First-principles data

When Ni-doped Rh Σ5 (210)[001] symmetric tilt grain boundary (fcc) (lowest-energy interstitial site, one solute atom per 0.81 nm²) is calculated with r²SCAN (remark: this method missed its lab check), the solute binding energy relative to a substitutional site in bulk Rh, negative if bound is 0.04 eV.